Compound, Symmetry, System, Theory, Mean radial shift ⟨Δr⟩ of the defect's first neighbours (negative if inward) [Å], Maximum change in position of a host atom [Å]
orthorhombic PtPd4Cu3, Pmma, "neutral V(Pt), supercell size: 32 atoms", r2SCAN, -0.043, 0.113
monoclinic Ti2TaMo6, C2/m, "neutral V(Ti), supercell size: 27 atoms", r2SCAN, -0.019, 0.168
trigonal MgCu8In3, P3m1, "neutral V(Cu) (site 1 of 4), supercell size: 36 atoms", r2SCAN, -0.063, 0.072
tetragonal ordered Zr0.5Ti0.5GeTe, P4mm, "neutral V(Ti), supercell size: 24 atoms", PBEsol, -0.011, 0.088
YRu2Ga2B, P4/mmm, "neutral Ga vacancy, 24-atom cell", r2SCAN, 0.033, 0.076
triclinic MgPb2SnSe4, P-1, "neutral V(Se) (next to 2 Mg, 3 Pb and 1 Sn), supercell size: 32 atoms", HSE06, -0.036, 0.384
tetragonal MgHf4In5, P4/mmm, "neutral V(Hf) (site 2 of 2), supercell size: 40 atoms", r2SCAN, -0.048, 0.100
rhombohedral Cd5Sn3Se8, R-3m, "neutral V(Sn), supercell size: 32 atoms", r2SCAN, 0.012, 0.168
CaMg2S3, Immm, "neutral Mg vacancy, 30-atom cell", r2SCAN, 0.128, 0.176
orthorhombic HfMoO4, Cmmm, "neutral V(O) (next to 1 Hf and 2 Mo), supercell size: 24 atoms", r2SCAN, -0.064, 0.121
Ga2PAs, P21/m, "neutral Ga vacancy (next to 1 As, 1 Ga and 2 P), 32-atom cell", r2SCAN, 0.034, 0.574
Ta2TiO6, P42/mnm, "neutral Ta-on-Ti antisite, 36-atom cell", r2SCAN, -0.079, 0.267